compound  symmetry  system  functional  remark  result
AgLi2IrH6  P-3m1, No. 164  -1% (0001) biaxial strain  HSE06  -  a 4.734 Å; lattice parameter c 5.444 Å; density 5.031 g/cm^3; average nearest-neighbor distance ⟨dNN⟩ 1.792 Å; minimum first-shell distance around Li 2.011 Å; largest Li–ligand distance in the first coordination shell 2.011 Å
Zr2PtS6  P-3m1, No. 164  -  HSE06  doubtful: it includes the strain energy of another functional's geometry  E_f -1.28 eV/atom
Ti3Se2Te4  P-3m1, No. 164  fixed Zr3Se2Te4 cell  HSEsol+SOC  -  calculated VBM–CBM gap 0.00 eV
NbCo3NiAg  Cm, No. 8  Cm-ordered, unlike-pair fraction 42%  HSE06  doubtful: it includes the strain energy of another functional's geometry  ΔE relative to the R3m configuration -13.97 meV atom⁻¹
Cs2KVBr6  Fm-3m, No. 225  ferromagnetic  sX-LDA  -  largest local magnetic moment (spin contribution) 2.084 Bohr magnetons
Ru3RhAl4  Cmmm, No. 65  -  r2SCAN-L  -  calculated VBM–CBM gap 0.00 eV
Pb2SSe  P4/mmm, No. 123  -  r²SCAN  -  cell volume per atom 28.1 Å³ per atom
BaNi3  R-3m, No. 166  +1.5% (0001) biaxial strain  AM05  -  calculated VBM–CBM gap 0.00 eV
HfTiCu  P4/nmm  +0.75% biaxial strain in the (110) plane  r²SCAN  -  lattice strain Δd/d0 of the (110) planes -0.737 %
BaCu2InSe3S  Cm, No. 8  -1.5% axial strain in the [010] direction  PBEsol  -  cell volume per atom 23.7 Å³ per atom
Fe3Co3Pt2  Fmmm, No. 69  -2.25% biaxial strain in (010), no Poisson relaxation  HSE06  doubtful: the cells may be in different spin or electronic states, so their differences needn't come from the stated change  magnetization M 1.93 Bohr magnetons per atom
Ge2SnSiO8  Pmmm, No. 47  -  MACE-MPA-0+D3(BJ) (machine-learned potential)  without LO-TO splitting  highest optical phonon frequency at Γ 852 cm⁻¹
In7Te  Fm-3m, No. 225  +1.6% axial strain in the [111] direction  OFR2  doubtful: the k-mesh, or the interpolation on it, may be too coarse  DOS within ~0.2 eV of EF 0.381 states/eV per atom
Ba2CuO2F  R-3m, No. 166  -  SevenNet-0 (machine-learned potential)  -  E_f -2.41 eV/atom
Cu7S5SeTe  R3m, No. 160  P = 6 GPa  r²SCAN  -  cell volume per atom 17.4 Å³ per atom
Mg4ZnSe5  R-3m  -  N12  -  calculated VBM–CBM gap 1.02 eV
ScYSe3  P21/m, No. 11  -  r²SCAN  -  static dielectric constant ε0 15.7
X2-Sc2SiO5  -  -0.75% (001) biaxial strain  HSE06  -  calculated VBM–CBM gap 6.47 eV
CdGeO3  R-3c, No. 167  -  rSCAN  -  electron effective mass 0.21 mₑ
Ni6Cu5Al  Immm, No. 71  -  EAM (force field)  without LO-TO splitting  highest optical phonon frequency at Γ 324 cm⁻¹
NiGeO2  P1, No. 1  P = 2 GPa  PET-OMat-S (machine-learned potential)  doubtful: it relaxed to a cell whose proportions differ from the given one's by over 8%  cell volume per atom 12.5 Å³ per atom
SnPbSSe  P2/m, No. 10  -  HSE06  doubtful: it includes the strain energy of another functional's geometry  E_f -0.45 eV/atom
CdSbO2F  P21/m  -  HSEsol  -  calculated minimum vertical band gap 3.060 eV
Ga2Al2P3Sb  R3m, No. 160  -  PBEsol  -  cell volume per atom 22.3 Å³ per atom